Computed values

- C22H22Cl2CuN2O8S2 (P-1): r2SCAN+rVV10 magnitude of the Cu quadrupole coupling constant 56.9 MHz, highest ν_NQR(Cu) 28.5 MHz, main component Vzz of the EFG tensor at S -18.5 ×10²¹ V/m², S quadrupolar asymmetry parameter ηQ 0.81, magnitude of the S quadrupole coupling constant 31.0 MHz, highest ν_NQR(S) 17.1 MHz